Computed values

With r2SCANh, we obtain for C1 O48 Sn7 Ti16 (#12) a calculated band gap with SOC of 3.59 eV, a crystal density of 5.06 g cm⁻³ and an energy relative to the most stable decomposition products of 102 meV per atom.